{"compound": "product complex of the gas-phase protolysis Ru(C2H5)Cp(CO)2 + CH3CH2OH → Ru(CH3CH2O)(C2H5)(CO)2 + CpH", "system": "S = 0", "method": "PBE0-D3(BJ)//ωB97X-D3(BJ)", "remark": "not checked against measurements", "enthalpy at 298 K relative to the separated reactants [kJ/mol]": 102.9}
{"compound": "InGaZnO₄ (amorphous, surface OH: 6.9 nm⁻²)", "system": "band of the symmetric Zn-O stretch of OH bonded to two Zn (one mode per cell) at the reacting site after the step O-H* + O-AlCl2* → (O)2AlCl* + HCl (earlier: AlCl3 monomer binds at O-H and loses Cl as HCl), slab model with a cell area of 1.2 nm²", "method": "PBEsol", "remark": "such values missed their lab check in r2SCAN+rVV10; one small patch, and a learned potential made the glass; other bonds also changed, which the equation doesn't show; the product may have lower forms; less sure, as it couples to atoms that were held", "harmonic wavenumber [cm-1]": 418}
{"compound": "clean (0001) surface of ruthenium", "system": "band of the symmetric C-H stretch of CH3 bonded to Si (one mode per cell) at the reacting site after the step SiMe3* → SiMe2* + Me* (earlier: SiMe3(NMe2) dissociates at its bond to NMe2), slab model with a cell area of 1.0 nm²", "method": "rev-vdW-DF2", "remark": "not checked against measurements; the product may have lower forms", "infrared intensity (per cell, field normal to the surface) [km/mol]": 5.5}
{"compound": "gaseous PN", "system": "name: phosphorus mononitride", "method": "binary-encounter-Bethe (BEB) theory on G0W0 levels//ωB97X-D3(BJ)", "remark": "this method missed its lab check", "peak total electron-impact ionization cross section [Å²]": 4.99}
{"compound": "gaseous GaMe2(NCO)", "system": "name: (isocyanato)dimethylgallium", "method": "binary-encounter-Bethe (BEB) theory on Hartree-Fock orbitals with an ωB97M-V threshold", "remark": "this method missed its lab check", "peak total electron-impact ionization cross section [Å²]": 12.5}
{"compound": "amorphous SiBCN with 8% H (modelled as Si28B24N54C8H10)", "system": "reaction B-N + HBr → B-Br + H-N of one molecule with one B-N bond, at one 1.44 Å bond picked as typical, with the attacked B bonded to 2 N and 1 C, and the leaving N to 1 H and 2 B at angles of 104° and 114° to the bond", "method": "rev-vdW-DF2 on r2SCAN+rVV10 geometries", "remark": "the same calculation in r2SCAN+rVV10 missed its lab check on reaction energies; the glass is a bond-switching model; this glass's gap and easiest reactions may be those of defects; the molecule splits at another bond first", "reaction energy (from the free gas and the empty glass, negative if favourable) [eV]": -0.71}
{"compound": "hexafluorobutadiene adsorbed on hydroxylated β-Ga2O3(010), with 5.8 terminal OH and 5.8 bridging OH per nm²", "system": "adsorbed as the whole molecule, 0.73 per square nanometre", "method": "r2SCAN+rVV10", "net Bader charge on the adsorbate [e]": -0.04, "vacuum level shift on adsorption [eV]": -0.18}
{"compound": "ordered Sc₀.₁₂₅Al₀.₈₇₅N", "space_group": "Cm, no. 8", "system": "point defect Re_Al, ordered compound, not a random alloy, Wyckoff site 2a, 4 × N at d_avg = 1.91 Å", "method": "r2SCAN with HSE06 band edges", "remark": "spin-orbit coupling matters here, and is left out; less sure for a partly filled d or f shell; the host's gap may be too narrow", "transition level above valence band (+2/+1) [eV]": 2.42, "transition level below conduction band (+2/+1) [eV]": 2.92, "transition level above valence band (+1/0) [eV]": 3.37, "transition level below conduction band (+1/0) [eV]": 1.98, "transition level above valence band (0/-1) [eV]": 3.97, "transition level below conduction band (0/-1) [eV]": 1.38}
{"compound": "gaseous W(CO)5(NMe3)", "system": "name: pentacarbonyl(trimethylamine)tungsten", "method": "ωB97X-D3(BJ)", "Hirshfeld charge on the W atom [e]": 0.03, "least positive Hirshfeld charge on one carbonyl ligand [e]": -0.12, "most positive Hirshfeld charge on one carbonyl ligand [e]": -0.04, "Hirshfeld charge on the trimethylamine ligand [e]": 0.25}
{"compound": "amorphous multicomponent oxide with In, Ga and Zn cations in a mole ratio of 1:4:1", "system": "O atom (bonded to 2 In, 1 Ga and 1 Zn; 3.21 Å from the defect) at interstitial H (charge -1; as H on metal; nearest metals In at 1.9 Å, Ga at 1.9 Å, Zn at 2.6 Å, Ga at 2.8 Å and Zn at 3.1 Å)", "method": "r²SCAN", "remark": "not checked against measurements; a learned potential made the glass; usually not the lowest form at this charge; includes a lasting rearrangement of the glass; without the cell's charged background, about 0.2 eV higher per unit of positive charge; with the core hole its sign may differ", "initial-state O 1s binding-energy shift (relative to its element's mean in the defect-free film) [eV]": 0.51, "initial-state O 1s binding-energy shift (relative to the same atom without the defect) [eV]": -0.01}
{"compound": "reaction Hf(CpH)Cl* → HfCl* + CpH* on Hf/N-terminated HfN(100)", "method": "optB88-vdW//rev-vdW-DF2", "remark": "the same calculation in rev-vdW-DF2 missed its lab check; DFT didn't follow the whole path", "activation barrier from the adsorbed reactant [eV]": 1.39}
{"compound": "gaseous TiF2(NMe2)", "system": "name: (dimethylamido)difluorotitanium", "method": "binary-encounter-Bethe (BEB) theory on G0W0 levels//ωB97X-D3(BJ)", "remark": "not checked against measurements", "total electron-impact ionization cross section at 70 eV [Å²]": 13.9, "total electron-impact ionization cross section at 100 eV [Å²]": 14.0, "total electron-impact ionization cross section at 200 eV [Å²]": 11.9, "total electron-impact ionization cross section at 500 eV [Å²]": 7.35, "total electron-impact ionization cross section at 1000 eV [Å²]": 4.55}